{"compound": "near-interfacial In_i defect in an a-Al2O3/a-InGaZn4O7 stack", "system": "4.7 Å into the amorphous InGaZn4O7 from interface 2, bonded to 5 O at charge +3", "method": "r2SCAN", "remark": "one site in one model; shallow levels aren't counted; includes a wider rearrangement of the stack; the defect moves or rebonds away from this site", "Fermi-level-independent charge state in the band gap of amorphous InGaZn4O7 [e]": 3}